compound; case; functional; remark; C_Q(⁷¹Ga) [MHz]
InGaZnO₄ quenched into the amorphous state at 270 K ps⁻¹; Ga atom (bonded to 5 O at 1.83 to 2.05 Å), pristine structure from quench run 8; HSE06 on r2SCAN geometries; "such values missed their lab check; a learned potential made the glass"; -17.7
amorphous In-Ga-Zn oxide (In:Ga:Zn = 1:4:1); Ga atom (bonded to 4 O at 1.85 to 1.95 Å), defect-free, quenched sample 2; HSE06 on r2SCAN geometries; "such values missed their lab check; a learned potential made the glass"; 20.4